First-principles data

| Crystal | System | Theory | Remark | Result |
|---|---|---|---|---|
| baddeleyite-type hafnium(IV) oxide | vacancy-zirconium pair (V_O–Zr_Hf), charge -2, on the O site with 4 Hf at 2.14 to 2.25 Å, atom: Hf with 6 O at 2.11 to 2.24 Å, 2.0 Å from the defect | r2SCAN | the ground state's spin is unsure; the vacancy's electrons may be shared out unevenly | net Bader charge on Hf in the ground state 2.13 e; Δq_Bader(Hf) relative to the pristine bulk -0.52 e |
| HCO on ZrSi2(021) (axes c < a < b), Si termination | - | r²SCAN+rVV10//rev-vdW-DF2 | the same calculation in rev-vdW-DF2 missed its lab check | energy of formation from CH4(g), H2O(g) and H2(g) 1.35 eV |
| Al vacancy near the heterointerface of Al0.25Ga0.75N grown pseudomorphically on GaN(0001) | 4.2 Å into the Al0.25Ga0.75N from interface 1, the Ga face, (0001), of GaN against Al0.25Ga0.75N, at a site bonded to 4 N | HSE06 | one site in one model; the defect moves or rebonds away from this site; this method missed its lab check; includes rebonding | offset ΔQ of the potential energy minima in the configuration coordinate diagram, +2/0 11.5 amu^½ Å |
| rearranged amorphous Si3N4 with NH2 and NH groups | one impact of a neutral 5 eV O atom, incident along the normal, aimed at a point 0.1 Å from the highest Si atom, on a line that passes 0.60 Å from H 0.7 Å above the top and 0.66 Å from N at the top, slab at 0 K | r2SCAN | not checked against measurements; a longer run might end differently; one trajectory, not a mean; a learned potential made the glass | lasting energy change of the relaxed slab holding the O and whatever left it, at rest, relative to the untouched slab and the free projectile -2.31 eV |